Simulation summary

Compound	Case	Theory	Remark	Result
α-cristobalite SiO$_{2}$(101) surface with 2.4 trimethylsiloxy groups/nm² and 2.4 OH/nm²	etch step (*O)Si(CH3)3 + HF(g) + HF(g) → *OH + HF(g) + SiF(CH3)3(g) (HF breaking the last Si-O back bond, with a second HF as the proton's relay), 1.63 nm² cell	ωB97M-V//r2SCAN+rVV10 with a CCSD(T) cluster correction	r2SCAN+rVV10 missed its lab check on barriers; a higher saddle may lie on the way	E$_{a}$ from the adsorbed state 1.64 eV; saddle-point energy relative to the separated reactants 0.47 eV; reverse barrier from the adsorbed products 1.52 eV
H/Si(001)-(2×1), H-covered everywhere but the reaction site	reaction SiH2Cl2(g) → SiHCl2* + H* (dissociative adsorption) at neighbouring atoms of two dimers in one row (bare Si and bare Si), 2.36 nm² cell	r2SCAN+rVV10	this method missed its lab check on barriers; a barrierless path may exist	E$_{a}$ from the adsorbed state 0.12 eV; ΔE$_{TS}$ with reactants at infinite separation as reference -0.26 eV; barrier for the reverse reaction 2.33 eV; overall energy barrier (largest rise from any state to a later one) 0.12 eV